Simulation summary

- gaseous RuCl(OH), name: chloro(hydroxo)ruthenium: CCSD(T)//ωB97X-D3(BJ) (remark: not checked against measurements) vertical ionization energy 9.66 eV, adiabatic ionization energy 9.24 eV, vertical electron affinity 1.99 eV, adiabatic electron affinity 2.11 eV, anion vertical detachment energy 2.19 eV
- Si in Fd-3m, cubic, substitutional Pb on the Si site at the (111) intrinsic stacking fault, in the q = 0 charge state: HSE06 on r2SCAN geometries (VASP) (remark: not checked against measurements) segregation energy (on the site nearest the fault plane, negative if bound) -0.081 eV
- amorphous phase of In-Ga-Zn-O with 3:1:2 cation stoichiometry, O atom (bonded to 3 In; 2.90 Å from the defect) at interstitial H (charge -1; as H on metal; nearest metals In at 1.7 Å, Ga at 2.9 Å, In at 3.0 Å, In at 3.4 Å and In at 3.4 Å): LAK on r2SCAN geometries (remark: such values missed their lab check; a learned potential made the glass; usually not the lowest form at this charge) quadrupole coupling C_Q of ¹⁷O 3.60 MHz
- gaseous BCl2(PH3), name: dichloro(phosphine)boron: binary-encounter-Bethe (BEB) theory on Hartree-Fock orbitals with an ωB97M-V threshold (remark: not checked against measurements) electron-impact ionization rate coefficient (Maxwellian electrons, kT = 2 eV) 9e-16 m³/s, electron-impact ionization rate coefficient (Maxwellian electrons, kT = 3 eV) 4.6e-15 m³/s, electron-impact ionization rate coefficient (Maxwellian electrons, kT = 5 eV) 2.2e-14 m³/s, electron-impact ionization rate coefficient (Maxwellian electrons, kT = 10 eV) 1e-13 m³/s
- extra La atom in OSG (SiCOH) in which one quarter of the bridges are CH2, for q = +1, averaged over cells with only the lowest-energy site of each counted: r2SCAN meta-GGA (remark: the glass is a bond-switching model) Bader charge of La 2.10 e, net spin moment 0 μB
- TiN(001)/m-HfO2(010)/TiN(001) (+7.5 O/nm²), O atom (bonded to 2 Ti at 1.76 to 2.13 Å and 1 Hf at 2.09 Å; 3.1 Å from the defect's centre; 2.0 Å into the monoclinic HfO2(010) from the electrode's outer plane) at Si on Hf's site (3.4 Å into the monoclinic HfO2(010) from the electrode's outer plane) in a stack: LAK ΔSCF on r2SCAN geometries (remark: atoms' shifts narrowly missed their lab check; one small model of the interface) core-level O 1s binding-energy shift (relative to the same atom without the defect) 0.08 eV
- gaseous acetylacetone (enol) (Hacac), C atom (bonded to 3 H and C; C-C 1.50 Å), free gas-phase molecule: r2SCAN on r2SCAN+rVV10 geometries Bader charge of C (ground state) 0.05 e, Bader charge of C (with the core hole, counting its charge) -1.10 e
- solid Hf(C5Me5)(CH6B)3 (CH6B has SMILES [BH3-]C), molecular crystal, space group P43, 4 formula units per primitive cell, hypothetical packing copied from the Zr analogue: r2SCAN+rVV10//rev-vdW-DF2 (remark: the same calculation in rev-vdW-DF2 missed its lab check on differences between like compounds) static sublimation energy (no vibrations) 113.4 kJ/mol, sublimation enthalpy at 298 K (estimated as the static energy minus 2RT) 108.4 kJ/mol
- an isolated pair of neutral S and Zr atoms, lowest electronic state found, head-on collision, by centre-of-mass energy: scalar-relativistic r2SCAN (remark: not checked against measurements) distance of closest approach (at 300 eV) 0.782 Å, distance of closest approach (at 1000 eV) 0.532 Å, distance of closest approach (at 3000 eV) 0.3604 Å
- CH3NCH(ads) → CH2NCH(ads) + H(ads) on Si-terminated IrSi(011) (axes b < a < c): optB88-vdW//rev-vdW-DF2 (remark: not checked against measurements) reaction energy (each species adsorbed separately) 0.77 eV
- pristine W(110), reaction Mo(PhEt)2 → C16H19Mo* + H* (by C-H scission; Mo(PhEt)2 = bis(ethylbenzene)molybdenum) at a full inhibitor layer of (dimethylamino)trimethylsilane (bound by SiMe3(NMe2) → SiC5H14N* + ½ H2; 2.0 per nm²), simulation cell cross-section 1.48 nm²: r2SCAN+rVV10 (remark: not checked against measurements; a structure isn't fully relaxed; other bonds change too; the inhibitors move aside, over an unknown barrier) reaction energy (from the separated reactants to the adsorbed products) -0.21 eV
- the gas-phase dissociative electron attachment e⁻ + GeEtCl2 → GeEtCl + Cl⁻: B2GP-PLYP-D3(BJ)//ωB97X-D3(BJ) (remark: not checked against measurements) thermochemical threshold energy at 0 K -0.83 eV
- NH2/NH-terminated amorphous Si3N4 (4.3 NH2/nm², 4.3 NH/nm²), MoO2Cl2 adsorbed on a full inhibitor layer of 1,2-ethanedithiol (bound by ethanedithiol + NH2* → C2H5S2* + NH3; 3.4 per nm²), simulation cell cross-section 1.16 nm²: transition-state theory on optB88-vdW//r2SCAN+rVV10 (remark: not checked against measurements; one patch of a glass that a learned potential made; the reference layer relaxed to a lower form; the slab has a lower form; with estimated vibrations) Arrhenius activation energy of molecular desorption (400 °C) 0.63 eV, log10 of the rate constant of molecular desorption in s⁻¹ (250 °C) 11.7, log10 of the rate constant of molecular desorption in s⁻¹ (400 °C) 13.1
- gas-phase reaction BiH2(NEt2) → BiH2(NHEt) + C2H4: transition-state theory on ωB97M(2)//PBE0-D3(BJ) (remark: not checked against measurements) log10 of the high-pressure rate constant in s⁻¹ (200 °C) -14.2, log10 of the high-pressure rate constant in s⁻¹ (300 °C) -9.4, log10 of the high-pressure rate constant in s⁻¹ (400 °C) -6.0
- amorphous In-Ga oxide (In:Ga = 3:1), O atom (neighbours Ga at 1.91 Å (which has 5 O), Ga at 1.93 Å (5 O), In at 2.13 Å (5 O); 3.03 Å from the defect) at an O vacancy (charge 0; the missing O was bonded to 1 In and 2 Ga; nearest metals Ga at 2.0 Å, In at 2.0 Å, Ga at 2.7 Å, Ga at 3.2 Å and In at 3.5 Å), 1 eV broadening, energy scale calibrated to ZnO's measured peak: LAK with a full core hole on r2SCAN geometries (remark: not checked against measurements; a learned potential made the glass) peak cross-section of the O K-edge absorption (1st of 3 peaks) 1.15 Mb, peak cross-section of the O K-edge absorption (2nd of 3 peaks) 0.68 Mb, peak cross-section of the O K-edge absorption (3rd of 3 peaks) 0.47 Mb
- Si–N bond cleavage by HF together with H3O⁺ in the silicon nitride cluster model Si(NH2)2(OH)-NHSiH3 in aqueous solution, 3 additional explicit water molecules, 1 M preassociated etchant, associative pathway: DLPNO-CCSD(T)/CBS//B3LYP-D4 plus ωB97M-V/SMD solvation (remark: this method missed its lab check) Gibbs energy of the fourth transition state relative to the separated reactants (3 H transfers, 25 °C) -75.0 kJ/mol, Gibbs energy of the fourth intermediate relative to the separated reactants (adduct, 25 °C) -139.5 kJ/mol, Gibbs energy of the fifth transition state relative to the separated reactants (Si-N breaks, 25 °C) -115.8 kJ/mol, Gibbs energy of the product complex relative to the separated reactants (25 °C) -154.0 kJ/mol
- methyl-terminated amorphous SiO2 with residual OH (2.8 Si-CH3 and 1.4 OH per nm²), a model of SiOCH, dicarbonyl(cyclopentadienyl)(ethyl)ruthenium adsorbed on a full inhibitor layer of acetic acid (bound by AcOH + OH* → C2H3O2* + H2O; 0.7 per nm²), 1.45 nm² slab cell, gas phase at 10 Pa: transition-state theory on optB88-vdW//r2SCAN+rVV10 (remark: not checked against measurements; one patch of a glass that a learned potential made; the slab may have a lower form; with estimated vibrations) log10 of the equilibrium fractional coverage by the intact molecule, ignoring reactions (250 °C) -7.7
- NH2(ads) → NH(ads) + H(ads) on Ni-terminated δ-Ni2Si(100) (axes b < a < c): rev-vdW-DF2 N-H distance in the transition state (breaking bond) 1.49 Å, magnitude of the transition state's imaginary frequency (rigid slab) 1013 cm-1, net Bader charge on the adsorbate in the transition state -0.89 e, zero-point correction to the forward barrier -0.18 eV
- the gas-phase dissociative ionization e⁻ + BMe2(NH3) → BMe(NH3)⁺ + CH3 + 2 e⁻: ωB97M-V//ωB97X-D3(BJ) (remark: not checked against measurements) thermochemical threshold energy at 0 K 9.49 eV
- Ru in Fm-3m, cubic, glide on (111) with slip vector 1/6[11-2], stretched by 3% perpendicular to the plane, with the work term for that constant stress included: r2SCAN meta-GGA slip vector length 1.546 Å
- Ni3Si in Pm-3m, cubic, Cl_Si: DFT (PBEsol) (remark: not checked against measurements) formation energy relative to that of Cl's most stable site (extreme Ni-rich limit, where a native defect costs no energy) 0.00 eV, formation energy relative to that of Cl's most stable site (extreme Si-rich limit, where a native defect costs no energy) 0.56 eV, formation energy relative to that of Cl's most stable site (chemical potentials midway between their two extremes) 0.00 eV
- Ni(acac)2/AlCl3/H2 thermal ALD process for NiAl on Al/Ni-terminated NiAl(110), doses: 10 Pa for 2 s then 100 Pa for 10 s then 100 Pa for 10 s, with 5 s purges, acac: acetylacetonate: a mean-field microkinetic model on rev-vdW-DF2 (worse than guessing on published processes) (remark: this model missed its lab check; the model has no sink for the precursor's carbon, so any that stays limits growth; saturation is unsure, as dense layers rebuild the surface; no growth of NiAl, with solid Al2O3 favoured; that may be false, as this functional puts deposition too far uphill; not yet steady) net Al growth per cycle (100 °C) 0.00 atoms/nm², net Ni growth per cycle (100 °C) 0.017 atoms/nm², net Al growth per cycle (300 °C) 0.025 atoms/nm², net Ni growth per cycle (300 °C) 0.00 atoms/nm², net Al growth per cycle (400 °C) 0.00 atoms/nm², net Ni growth per cycle (400 °C) 0.019 atoms/nm²
- polar orthorhombic (Pca21) Hf0.5Zr0.5O2 with La on 3.12% of the cation sites, Ga on 3.12% of the cation sites and compensating vacancies on 1.56% of the O sites, stress-free, one quasi-random Hf15Zr15LaGaO63 cell, uniform polarization reversal with the polar and spacer layers swapping roles: r2SCAN meta-GGA (remark: the same calculation in r2SCAN+rVV10 missed its lab check; another path to the same state is lower; real films switch at far lower fields) intrinsic coercive field from the path's steepest slope (forward) 9.7 MV/cm, intrinsic coercive field from the path's steepest slope (backward) 10.3 MV/cm
- reaction Al(N(CH3)2)(acac)* → Al(N(CH3)2)* + acac* on Al-terminated RuAl(100), acac: acetylacetonate: rev-vdW-DF2 (remark: this method puts whole depositions too far uphill) reaction energy (each species adsorbed separately) 1.49 eV